Simulation summary

DFT-r2SCAN gives ZrPd$_6$Si$_4$ (P-6m2) a length of lattice vector a of 7.122 angstrom and a lattice parameter c of 3.736 angstrom.
HISS predicts that the (11-20) surface of Co5Cu (P-6m2) (3.7 Å film) has a computed electronic band gap of 0.0 eV.